Simulation summary

amorphous-phase InGaZnO$_{4}$, O atom (bonded to 1 In, 1 Ga and 1 Zn; 3.60 Å from the defect) at an O vacancy holding one H (charge -1; as H on metal; the missing O was bonded to 1 In, 2 Ga and 1 Zn; nearest metals Zn at 1.8 Å, Ga at 2.2 Å, Ga at 2.4 Å, In at 2.5 Å and Ga at 2.9 Å) / LAK on r2SCAN geometries (remark: such values missed their lab check; a learned potential made the glass; it may ionize in a larger cell; metals trap two of the electrons, and in HSE06 such forms are almost never as stable as charge +1; includes a lasting rearrangement of the glass) / ¹⁷O QCC (C_Q) 5.51 MHz
non-crystalline In–Ga–Zn oxide with [In]:[Ga]:[Zn] = 4:2:3, O atom (bonded to 1 In, 2 Ga and 1 Zn; 3.00 Å from the defect) at an O vacancy (charge +2; the missing O was bonded to 1 In, 1 Ga and 1 Zn; nearest metals Zn at 2.0 Å, Ga at 2.5 Å, In at 2.5 Å, Zn at 3.2 Å and Ga at 3.6 Å) / HSE06 on r2SCAN geometries (remark: such values missed their lab check; a learned potential made the glass) / ¹⁷O QCC (C_Q) -3.23 MHz
amorphous In-Ga-Zn oxide (In:Ga:Zn = 1:3:6), O atom (bonded to 1 Ga and 2 Zn; 3.14 Å from the defect) at an O vacancy (charge 0; the missing O was bonded to 1 In, 2 Ga and 1 Zn; nearest metals Ga at 1.6 Å, Ga at 1.7 Å, Zn at 1.8 Å, In at 2.8 Å and Ga at 3.2 Å) / r2SCAN meta-GGA (remark: such values missed their lab check; a learned potential made the glass) / ¹⁷O QCC (C_Q) 5.37 MHz / quadrupole asymmetry parameter η 0.79
a-In-Zn-O (cation ratio In:Zn = 2:1), O atom (bonded to 1 In and 3 Zn at 1.94 to 2.25 Å), defect-free, quenched sample 2 / LAK on r2SCAN geometries (remark: such values missed their lab check; a learned potential made the glass) / ¹⁷O QCC (C_Q) 1.78 MHz
non-crystalline In–Ga–Zn oxide with [In]:[Ga]:[Zn] = 1:2:1, O atom (bonded to 2 Ga and 1 Zn; 2.89 Å from the defect) at an O vacancy holding two H (charge +2; as one H on metal and a hydroxyl; the missing O was bonded to 1 Ga and 3 Zn; nearest metals Zn at 1.8 Å, Zn at 1.9 Å, Zn at 2.1 Å, Ga at 2.4 Å and In at 3.4 Å) / LAK on r2SCAN geometries (remark: such values missed their lab check; a learned potential made the glass) / ¹⁷O QCC (C_Q) 5.01 MHz
a-Ga-Zn-O (cation ratio Ga:Zn = 5:1), O atom (bonded to 2 Ga and 1 Zn; 3.90 Å from the defect) at an O vacancy holding one H (charge -1; as H on metal; the missing O was bonded to 3 Ga; nearest metals Ga at 1.6 Å, Ga at 1.8 Å, Ga at 2.1 Å, Ga at 3.4 Å and Ga at 3.4 Å) / LAK on r2SCAN geometries (remark: such values missed their lab check; a learned potential made the glass; metals trap two of the electrons, and in HSE06 such forms are almost never as stable as charge +1; the sign means little, as η is near 1) / ¹⁷O QCC (C_Q) 5.16 MHz
non-crystalline In–Ga–Zn oxide with [In]:[Ga]:[Zn] = 1:4:1, O atom (bonded to 1 In and 2 Ga at 1.96 to 2.22 Å), defect-free, quenched sample 1 / r2SCAN meta-GGA (remark: such values missed their lab check; a learned potential made the glass) / ¹⁷O QCC (C_Q) 4.22 MHz / quadrupole asymmetry parameter η 0.51
non-crystalline In–Ga–Zn oxide with [In]:[Ga]:[Zn] = 3:1:2, O atom (bonded to 1 In and 3 Zn at 1.95 to 2.39 Å), defect-free, quenched sample 1 / LAK on r2SCAN geometries (remark: such values missed their lab check; a learned potential made the glass; the sign means little, as η is near 1) / ¹⁷O QCC (C_Q) -2.86 MHz